DD-r²SCAN gives the (H_i + Y_Ti) complex in anatase (TiO2) (lowest-energy structure taken separately for each charge) (remark: not checked against measurements) an Ω_rel at q = 0 of 16.9 Å³, a slope of the defect formation energy versus biaxial strain in the (001) plane (tensile positive) for charge state 0 of -225 meV/%, a minimum ∂E_form/∂ε over orientations, uniaxial tension along [100] with lateral relaxation, charge state 0 of -136 meV/% and a highest slope of formation energy vs. tensile strain among defect orientations, uniaxial stress along [100], charge 0 of -45 meV/%.